First-principles data

FePd₂Co₅ (I4/mmm, no. 139), at 1.5 GPa by PBEsol+DMFT => long-time d-shell moment in the paramagnet (maximum over sites) 1.896 μB, largest instantaneous d-shell magnetic moment 2.433 μB
MoAl₅ (R32, no. 155) by TM => DOS within ~0.2 eV of EF 0.269 states/eV per atom
SbAs₃Se₆ (P2₁/m, no. 11) by HSE06+D3 => calculated minimum direct band gap 1.145 eV
MgScGa₆ (P4/mmm, no. 123) by DFT-LDA => DOS within ~0.2 eV of EF 0.493 states/eV per atom
Ti₂Ta₃Si₄ (P2₁/c, no. 14), using the Hf₂Ta₃Si₄ cell parameters by DFT-LDA => DOS within ~0.4 eV of EF 0.480 states/eV per atom
Ca5PdAg4 (P4/mmm), +0.5% uniaxial strain along [100] by GGA-PBEsol => volume 23.5 A^3/atom
Hg3Pb2S2Te3 (Cm), on the lattice of Cd2Hg3S2Te3 by BEEF-vdW => calculated band gap 0.33 eV
LiLuS₂ (R3̄m, no. 166) by r²SCAN => calculated band gap 2.40 eV